Calculations on a cubic HgCd3S4(110) slab [P-43m] with r2SCAN+rVV10 yield a surface formation energy of 0.53 J/m².